the aqueous deprotonation reaction [GaF2(H2O)4]⁺ → [GaF2(OH)(H2O)3] + H⁺ was studied in DLPNO-CCSD(T)/CBS//B3LYP-D4 plus ωB97M-V/SMD solvation with no outer waters and a literature proton hydration energy (remark: the same calculation in ωB97M-V/SMD missed its lab check; the method's mean absolute error on like measurements is 4.4 log units), where its acid dissociation constant (pKa) at 25 °C equals 4.6.